Calculated properties

- rutile titanium dioxide (space group P4$_{2}$/mnm, #136), Ni$_\text{Ti}$, charge +2, spin 1, about Cs symmetry, nucleus: Ni with 6 O at 1.85 to 1.87 Å, part of the defect, 1.86 Å from the atom with the most spin: r2SCAN on HSE06 geometries (remark: transition-metal guests' couplings missed their lab check; a lower, rearranged state exists; the ground state is unsure; much of the isotropic part may be the PAW potential's error; the orbital term is left out, and may be large) isotropic ⁶¹Ni hyperfine coupling a 18.0 MHz
- α-Al2O3 (space group R-3c), interstitial Ni, charge +2, spin 1, about S6 symmetry, nucleus: Ni with 6 O at 1.97 Å and 2 Al at 2.24 Å, part of the defect and with the most spin: r2SCAN on HSE06 geometries (remark: transition-metal guests' couplings missed their lab check; much of the isotropic part may be the PAW potential's error; the orbital term is left out, and may be large) isotropic ⁶¹Ni hyperfine coupling a 65.4 MHz